Simulation summary

SG4 predicts that a (110)-oriented surface of Ca2MgAu (P4/mmm) (7.6 Å film) (remark: doubtful) has a mean density of states in a window of roughly ±0.2 eV centred on EF of 0.873 states/eV per atom.
r2SCAN predicts that the (001) surface of MoCoGe (Pnma) (6.9 Å film) has a mean density of states in a window of roughly ±0.2 eV centred on EF of 0.898 states/eV per atom.
HSE06 predicts that a (110)-oriented surface of CaLaZnIn (F-43m) (5.3 Å film) has a work function Φ of 2.98 eV.
PBEsol predicts that Er on the Ru site in CsCl-type TiRu (1-in-16 replacement) (remark: doubtful: the run may have ended in a false, metastable or unconverged electronic or spin state) has an energy of substitution of 3.91 eV.
HSE06 predicts that a slab model of the (010) surface of WPt2 (about 8 Å thick, with Au for the outermost Pt) has a theoretical electronic band gap of 0.00 eV.
LDA predicts that neutral antisite phosphorus on the indium sublattice (P_In) (site 2 of 4) in ordered In0.8Al0.2P0.2Sb0.8 (R3m) (30-atom cell) (remark: doubtful: the average over energy may be far from the value at the Fermi level itself, and can even change the other way) has a mean density of states in a window of roughly ±0.4 eV centred on EF of 0.126 states/eV per atom.
SevenNet-l3i5 (machine-learned potential) gives the neutral silver vacancy (V_Ag) (4-fold site) in CsAgCl3 (I4/mmm) (40-atom cell, from the pure elements) a formation enthalpy of 1.47 eV.
BLYP predicts that the neutral ruthenium vacancy (V_Ru) in TaRuCoZn (F-43m) (32-atom cell) has a mean density of states in a window of roughly ±0.4 eV centred on EF of 0.377 states/eV per atom.
HSE12s predicts that a (010)-oriented surface of imiterite (Ag2HgS2) (7.9 Å film) (remark: doubtful: it includes the strain energy of another functional's geometry) has a γ_surf of 0.39 J m⁻².
PBEsol predicts that tin replacing indium (Sn_In) in TiIrRhIn (I-4m2) (1 in 8) has an energy of substitution of -0.26 eV.
r2SCAN gives the neutral yttrium vacancy (V_Y) (site 1 of 2) in sodium yttrium oxide (C2/c) (32-atom cell) a net spin magnetisation per cell of 3 Bohr magnetons and a largest local spin magnetic moment μ_spin of 0.533 Bohr magnetons.
r2SCAN gives a (100)-oriented surface of CaPd2PAs (I4mm) (8.4 Å film) a theoretical electronic band gap of 0.00 eV.